Simulation summary

Crystal; Space group; Case; Method; Elastic modulus C33 [GPa]; Elastic modulus C44 [GPa]; Poisson's ratio from the Hill-averaged bulk and shear moduli; Longitudinal acoustic velocity (polycrystalline average) [km/s]; Polycrystalline transverse sound velocity [km/s]; ΘD (elastic) [K]
ScPd6In2; P-62m; -; DFT (PBEsol); 181.2; 32.77; 0.373; 4.416; 1.988; 263.6
Sn2HgSe3; I4/mmm; -; DFT (PBEsol); 86.28; 9.59; 0.363; 3.343; 1.552; 177.8
SnNi2La2SiP2; P4mm; -; DFT (PBEsol); 126.5; 25.84; 0.314; 4.612; 2.401; 294.2
Ba2GeTe3; P-3m1; lattice parameters set to Ba2SnTe3 values; r2SCAN meta-GGA; 48.08; 24.71; 0.232; 3.218; 1.902; 183.1